Simulation summary

## aqueous-phase Si–C scission by HF in the Si(OH)2F-CH2SiH3 cluster model of SiC or SiCO, 3 further explicit waters, etchant at 1 mol/L, direct path with no adduct
LC-ωPBE-D3(BJ)/SMD//B3LYP-D4 results
remark: this method missed its lab check; the change with temperature is unreliable
log10 of the Eyring rate per bond in s⁻¹ (80 °C, 1 mol/L of etchant): -11.7

## Si-N cleavage reaction in the SiN_x wet etch by aqueous HF (model cluster SiF3-NHSiH3), 3 further explicit waters, etchant at 1 mol/L, associative path
ωB97M-V/C-PCM//B3LYP-D4 results
remark: this method missed its lab check; the change with temperature is unreliable; ωB97M-V's Si-N barriers are far below those from measured etch rates
log10 of the Eyring rate per bond in s⁻¹ (80 °C, 1 mol/L of etchant): 4.9

## cleavage by aqueous OH⁻ of the P–O bond in the PSG cluster model PO(OH)2-OSi(OH)3, 3 further explicit waters, etchant at 1 mol/L, direct path with no adduct
r2SCAN-D4/SMD//B3LYP-D4 results
remark: this method missed its lab check; the change with temperature is unreliable
log10 of the Eyring rate per bond in s⁻¹ (80 °C, 1 mol/L of etchant): -5.1

## aqueous-phase In–As bond scission in the InAs cluster model In(OH)2(H2O)-AsH2 by CH3COOH, 3 further explicit waters, etchant at 1 mol/L, a path on which the metal first binds the new group
LC-ωPBE-D3(BJ)/SMD//B3LYP-D4 results
remark: this method missed its lab check; the change with temperature is unreliable; the metal has fewer neighbors than in many solids, so may react far more easily than its film; the metal may hold too few waters; ωB97M-V's barriers on metals are below measured ones
log10 of the Eyring rate per bond in s⁻¹ (80 °C, 1 mol/L of etchant): 1.4

## NH3-facilitated water attack on cluster-modeled SiGe (GeH2(SiH3)-SiH3) with Ge-Si bond rupture in an aqueous medium, 3 further explicit waters, etchant at 1 mol/L, direct path with no adduct
ωB97M-V/C-PCM//B3LYP-D4 results
remark: this method missed its lab check; the change with temperature is unreliable; ωB97M-V's barriers for Ge and SiGe are far above those from measured etch rates
log10 of the Eyring rate per bond in s⁻¹ (80 °C, 1 mol/L of etchant): -12.5

## aqueous cleavage of the Si-B bond of Si(OH)3-BH3⁻ (a cluster model of boron-doped silicon) by HF, 3 further explicit waters, etchant at 1 mol/L, direct path with no adduct
PBE0-D3(BJ)/SMD//B3LYP-D4 results
remark: this method missed its lab check; the change with temperature is unreliable
log10 of the Eyring rate per bond in s⁻¹ (80 °C, 1 mol/L of etchant): 1.3

## the aqueous cleavage of the Si-N bond of Si(NHSiH3)2F-NHSiH3 (a cluster model of silicon nitride) by water, 3 further explicit waters, in pure water, associative path
r2SCAN-D4/SMD//B3LYP-D4 results
remark: this method missed its lab check; the change with temperature is unreliable; ωB97M-V's Si-N barriers are far below those from measured etch rates
log10 of the Eyring rate per bond in s⁻¹ (80 °C, in pure water): 3.7
log10 of the Eyring rate per bond in s⁻¹ (160 °C, in pure water): 3.6

## aqueous-phase Si–N bond cleavage by H2O in the silicon nitride model cluster Si(NH2)F2-NH2, 3 further explicit waters, in pure water, associative path
ωB97M-V/C-PCM//B3LYP-D4 results
remark: this method missed its lab check; the change with temperature is unreliable; ωB97M-V's Si-N barriers are far below those from measured etch rates
log10 of the Eyring rate per bond in s⁻¹ (80 °C, in pure water): 4.3
log10 of the Eyring rate per bond in s⁻¹ (160 °C, in pure water): 4.2

## the aqueous cleavage of the Ti-N bond of Ti(OH)3-NHTi(OH)3 (a cluster model of the oxidised surface of a nitride of Ti) by two HF, 3 further explicit waters, etchant at 1 mol/L, its parts already together, a path on which the metal first binds the new group
PBE0-D3(BJ)/SMD//B3LYP-D4 results
remark: this method missed its lab check; the change with temperature is unreliable; rough, as its top isn't a saddle; the metal has fewer neighbors than in many solids, so may react far more easily than its film; the metal may hold too few waters; ωB97M-V's barriers on metals are below measured ones; forms with a further bridge, which can be much lower, were left out
log10 of the Eyring rate per bond in s⁻¹ (80 °C, 1 mol/L of preassociated etchant): 7.1

## cleavage of the silicon–chlorine bond by aqueous F⁻ on a halogen-etched silicon surface modeled as a Si(SiH3)3–Cl cluster, 4 further explicit waters, etchant at 1 mol/L, associative path
ωB97M-V/C-PCM//B3LYP-D4 results
remark: this method missed its lab check; the change with temperature is unreliable; rough, as its top isn't a saddle
log10 of the Eyring rate per bond in s⁻¹ (80 °C, 1 mol/L of etchant): 6.5

## the aqueous cleavage of the Si-N bond of Si(NH2)3-NH2 (a cluster model of silicon nitride) by H2SO4, 3 further explicit waters, etchant at 1 mol/L, its parts already together, associative path
r2SCAN-D4/SMD//B3LYP-D4 results
remark: this method missed its lab check; the change with temperature is unreliable; ωB97M-V's Si-N barriers are far below those from measured etch rates
log10 of the Eyring rate per bond in s⁻¹ (80 °C, 1 mol/L of preassociated etchant): 6.8
log10 of the Eyring rate per bond in s⁻¹ (160 °C, 1 mol/L of preassociated etchant): 8.3

## aqueous SiF3-OSi(OSiH3)3 + HF reaction (Si–O cleavage, SiO2 cluster model), 3 further explicit waters, etchant at 1 mol/L, associative path
r2SCAN-D4/SMD//B3LYP-D4 results
remark: this method missed its lab check; the change with temperature is unreliable
log10 of the Eyring rate per bond in s⁻¹ (80 °C, 1 mol/L of etchant): 7.5